NiCu2 (space group I4/mmm) (-2.4% uniaxial strain along [110]) was studied in AM05, where its density of states within about 0.2 eV of the Fermi energy equals 0.655 states/eV per atom, its avg. Fermi velocity vF equals 4.536 10⁵ m/s, its strain energy equals 1.782 meV/atom and its uniaxial normal stress (compression negative) equals -2.154 GPa.
TaPt₂ (space group Cmcm) was studied in OFR2, where its density of states within about 0.2 eV of the Fermi energy equals 0.385 states/eV per atom.
IrPdIn (space group C2/m) was studied in AM05, where its density of states within about 0.2 eV of the Fermi energy equals 0.791 states/eV per atom.
Within HSE, WIr₂ (space group Cmcm) is found to have a density of states within about 0.2 eV of the Fermi energy of 0.419 states/eV per atom.
η-AuSn₄ (space group Ccce) (biaxially strained by +1.6% in the (001) plane, cell otherwise fixed) was studied in r²SCAN+D3(BJ), where its density of states within about 0.2 eV of the Fermi energy equals 0.417 states/eV per atom, its strain energy equals 5.437 meV/atom and its mean in-plane stress σ∥ (positive = tensile) equals 2.127 GPa.
Ta₂Hf₂MoP₅ (space group P6̄m2) was studied in GGA-PBEsol, where its density of states within about 0.2 eV of the Fermi energy equals 0.593 states/eV per atom, its polycrystalline shear modulus in the Voigt-Reuss-Hill approximation equals 107.3 GPa, its polycrystalline Young's modulus (Hill) equals 269.8 GPa, its elastic stiffness constant C11 equals 259.1 GPa, its elastic stiffness constant C12 equals 116.1 GPa and its elastic stiffness constant C13 equals 143.6 GPa.
Within LAK, MoAs₂ (molybdenum diarsenide) (space group C2/m) (C2 starting geometry) is found to have a density of states within about 0.2 eV of the Fermi energy of 0.296 states/eV per atom.
Within GGA-PBEsol, Ag₅Pb (space group R32) is found to have a density of states within about 0.2 eV of the Fermi energy of 0.270 states/eV per atom.
NbRhCo₄ (space group F4̄3m) was studied in r²SCAN+rVV10, where its density of states within about 0.2 eV of the Fermi energy equals 0.984 states/eV per atom, its spin polarization P close to the Fermi level equals -55.21 % and its maximum site-projected spin moment equals 1.893 μB.
Within LDA, BaMgCu (space group P-6m2) is found to have a density of states within about 0.2 eV of the Fermi energy of 0.646 states/eV per atom and an avg. Fermi velocity vF of 5.151 10⁵ m/s.
Within HSE, WMoTiC₃ (space group P6̄) is found to have a density of states within about 0.2 eV of the Fermi energy of 0.541 states/eV per atom.
Ta₂IrCo₅ (space group Amm2) was studied in HSE, where its density of states within about 0.2 eV of the Fermi energy equals 0.367 states/eV per atom.
Within mBEEF, PtAg (space group Pmmn) is found to have a density of states within about 0.2 eV of the Fermi energy of 0.366 states/eV per atom and an avg. Fermi velocity vF of 8.720 10⁵ m/s.
BaCuSn (space group P6₃/mmc) was studied in r²SCAN, where its density of states within about 0.2 eV of the Fermi energy equals 0.777 states/eV per atom, its polycrystalline shear modulus in the Voigt-Reuss-Hill approximation equals 17.44 GPa, its polycrystalline Young's modulus (Hill) equals 46.16 GPa, its elastic stiffness constant C11 equals 72.83 GPa, its elastic stiffness constant C12 equals 49.43 GPa and its elastic stiffness constant C13 equals 22.58 GPa.
HfPbSi₂CGe₃ (space group Cm) was studied in HSE, where its density of states within about 0.2 eV of the Fermi energy equals 0.068 states/eV per atom.
AuCuIn₄ (space group P4/mmm) ((110) plane strained biaxially by -0.5%) was studied in GGA-PBEsol, where its density of states within about 0.2 eV of the Fermi energy equals 0.335 states/eV per atom, its strain energy equals 0.302 meV/atom and its mean in-plane stress σ∥ (positive = tensile) equals -0.384 GPa.
Within HSE, InAl₃N₃As (space group R3m) is found to have a density of states within about 0.2 eV of the Fermi energy of 0.073 states/eV per atom.
Sr₂CuS₃ (space group Immm) was studied in GGA-PBEsol, where its density of states within about 0.2 eV of the Fermi energy equals 0.112 states/eV per atom.
Hf2MnRu (space group Fm-3m) was studied in WC, where its density of states within about 0.2 eV of the Fermi energy equals 0.865 states/eV per atom, its avg. Fermi velocity vF equals 3.633 10⁵ m/s, its spin polarization P close to the Fermi level equals -38.13 % and its maximum site-projected spin moment equals 0.408 μB.
Sc₂AuAl₃ (space group Pmm2) was studied in r²SCAN+SOC, where its density of states within about 0.2 eV of the Fermi energy equals 0.528 states/eV per atom.
Within r²SCAN+SOC, MgCu₂ZnGa₂ (space group P3̄m1) (same cell size and shape as MgIr₂ZnGa₂) is found to have a density of states within about 0.2 eV of the Fermi energy of 0.250 states/eV per atom.
Within AM05, C49 HfSi2 (space group Cmcm) is found to have a density of states within about 0.2 eV of the Fermi energy of 0.228 states/eV per atom.
Within GFN1-xTB (tight binding), 1T-niobium diselenide (+1.5% axial strain along [11̄00] at fixed cross-section) is found to have a density of states within about 0.2 eV of the Fermi energy of 1.240 states/eV per atom and an avg. Fermi velocity vF of 1.959 10⁵ m/s.
Within r²SCAN+SOC, TiIrPtAu (space group Pmmm) is found to have a density of states within about 0.2 eV of the Fermi energy of 0.334 states/eV per atom.